Computed values

According to PBEsol, a neutral native nitrogen interstitial in yttrium scandium aluminum nitride (YSc$_3$AlN$_5$) in No. 8 (30-atom supercell) has a theoretical gap between the highest occupied and lowest unoccupied levels of 0.000 eV. At the HSE06 level, a neutral nitrogen vacancy (site 1 of 8) in Hf$_2$N$_8$Si$_3$Zr in No. 1 (28-atom supercell) shows a theoretical gap between the highest occupied and lowest unoccupied levels of 1.024 eV, a cell spin magnetic moment of 1 μ_B and a maximum site-projected spin moment of 0.055 μ_B. At the rev-vdW-DF2 level, a bromine-on-tellurium substitution (site 5 of 6) in indium gallium telluride (InGaTe$_2$) in No. 156 (doped with 5.56% bromine) shows a theoretical gap between the highest occupied and lowest unoccupied levels of 0.000 eV. According to HSE06@PBE, a neutral selenium vacancy (site 4 of 4) in tungsten molybdenum selenide (W$_3$MoSe$_8$) in No. 187 (36-atom supercell) has a theoretical gap between the highest occupied and lowest unoccupied levels of 0.749 eV. According to PBE+D3(BJ), a neutral hafnium-on-titanium antisite (site 1 of 2) in hafnium titanium zirconium sulfide (HfTi$_2$ZrS$_8$) in No. 10 (24-atom supercell) has a theoretical gap between the highest occupied and lowest unoccupied levels of 0.116 eV. At the r2SCAN+rVV10 level, a neutral sulfur-on-molybdenum antisite (site 4 of 4) in Mo$_4$S$_6$SeTe in No. 8 (24-atom supercell) shows a theoretical gap between the highest occupied and lowest unoccupied levels of 0.062 eV. According to GFN1-xTB (tight binding), Ge3Si5 in P1 has a theoretical gap between the highest occupied and lowest unoccupied levels of 0.191 eV. At the PBEsol level, a neutral O vacancy in double perovskite Ba2MgWO6 in Fm-3m (30-atom cell) shows a theoretical gap between the highest occupied and lowest unoccupied levels of 0.000 eV. At the PBEsol level, a neutral carbon vacancy in yttrium rhodium carbide (YRh$_3$C) in No. 221 (40-atom supercell) (remark: doubtful: the moment doesn't fit the electron count, so bands are partly filled on this k-mesh) shows a theoretical gap between the highest occupied and lowest unoccupied levels of 0.000 eV. According to LDA, an oxygen-on-carbon substitution in silicon carbide (SiC) in No. 12 (site fraction 1/14) has a theoretical gap between the highest occupied and lowest unoccupied levels of 0.000 eV. At the PBEsol level, a neutral silicon vacancy (site 4 of 4) in Ge$_2$Si in No. 6 (24-atom supercell) shows a theoretical gap between the highest occupied and lowest unoccupied levels of 0.000 eV. According to PBEsol, Bi substituting for Te in SnPb3TeSe3 in Cm (1 in 4) has a theoretical gap between the highest occupied and lowest unoccupied levels of 0.000 eV. According to PBEsol, a neutral tellurium-on-antimony antisite in a sheet of BiSbTe$_3$ (20-atom supercell) has a theoretical gap between the highest occupied and lowest unoccupied levels of 0.000 eV. According to HSEsol, a neutral silicon vacancy (site 6 of 7) in GeSi$_{11}$ in No. 25 (24-atom supercell) has a theoretical gap between the highest occupied and lowest unoccupied levels of 0.000 eV. At the HSE06 level, a neutral arsenic vacancy (next to 3 Ga and 1 In) in indium gallium aluminum arsenide (InGa$_2$AlAs$_4$) in No. 6 (32-atom supercell) shows a theoretical gap between the highest occupied and lowest unoccupied levels of 0.000 eV and a maximum site-projected spin moment of 0.073 μ_B. According to HSE06, a neutral Sb vacancy (next to 1 Ga and 3 In) in InGa2Sb3 in P3m1 (24-atom cell) has a theoretical gap between the highest occupied and lowest unoccupied levels of 0.000 eV. According to HSE06@PBE, N substituting for O (next to 3 Mg and 1 Zn) in MgZnO2 in P3m1 (1 in 18) has a theoretical gap between the highest occupied and lowest unoccupied levels of 1.607 eV, a cell spin magnetic moment of 1 μ_B and a maximum site-projected spin moment of 0.210 μ_B. At the r2SCAN+D3(BJ) level, Br substituting for Se (site 1 of 2) in InGa3Se2S2 in P3m1 (25% Br) shows a theoretical gap between the highest occupied and lowest unoccupied levels of 0.000 eV. According to PBEsol, a neutral O vacancy (site 4 of 6) in MgCd3Zn2O6 in P3m1 (36-atom cell) has a theoretical gap between the highest occupied and lowest unoccupied levels of 0.000 eV. According to PBEsol, a neutral selenium-on-phosphorus antisite in a sheet of GeMnP$_2$Se$_6$ (30-atom supercell) has a theoretical gap between the highest occupied and lowest unoccupied levels of 0.000 eV. At the r2SCAN+rVV10 level, GaInSeTe in No. 156 shows a theoretical gap between the highest occupied and lowest unoccupied levels of 0.197 eV. At the PBE level, zirconium ruthenium iron selenide (Zr$_2$RuFeSe$_2$) in No. 160 shows a theoretical gap between the highest occupied and lowest unoccupied levels of 0.000 eV. At the HSEsol level, a neutral antimony-on-arsenic antisite in AsIn$_2$Sb in No. 156 (36-atom supercell) shows a theoretical gap between the highest occupied and lowest unoccupied levels of 0.188 eV. At the rVV10 level, a neutral S vacancy (site 1 of 3) in Mo2S3Se in Pmn21 (24-atom cell) shows a theoretical gap between the highest occupied and lowest unoccupied levels of 0.092 eV. According to HSE06, a neutral Mn-on-Ni antisite in MnNiF4 in Cmmm (24-atom cell) has a theoretical gap between the highest occupied and lowest unoccupied levels of 4.281 eV, a cell spin magnetic moment of 9 μ_B and a maximum site-projected spin moment of 4.193 μ_B. According to PBE, As$_3$In$_4$Sb in No. 111 ((001) biaxial strain, ε$_∥$ = +3%) has a theoretical gap between the highest occupied and lowest unoccupied levels of 0.059 eV. According to BLYP+D3, a sulfur-on-selenium substitution in beta-silver selenide (site fraction 1/8) has a theoretical gap between the highest occupied and lowest unoccupied levels of 0.000 eV. At the LDA level, Al substituting for Ga (site 2 of 3) in InGa3B2P6 in P3m1 (1 in 9) shows a theoretical gap between the highest occupied and lowest unoccupied levels of 0.152 eV. According to PBE+D3, an antimony-on-selenium substitution in Bi$_2$SeTe$_2$ in No. 166 (doped with 25% antimony, biaxially strained by -1% in the ordered crystal's own (0001) plane) has a theoretical gap between the highest occupied and lowest unoccupied levels of 0.000 eV. According to HSE06@PBE, a neutral native lead interstitial in matlockite ClFPb (24-atom supercell) (remark: doubtful) has a theoretical gap between the highest occupied and lowest unoccupied levels of 1.066 eV. At the rev-vdW-DF2 level, a neutral tantalum vacancy (site 1 of 2) in tantalum niobium nitride (Ta$_3$NbN$_4$) in No. 35 (32-atom supercell) shows a theoretical gap between the highest occupied and lowest unoccupied levels of 0.000 eV. According to optB86b-vdW, In4Te2SeS in #156 has a theoretical gap between the highest occupied and lowest unoccupied levels of 0.121 eV.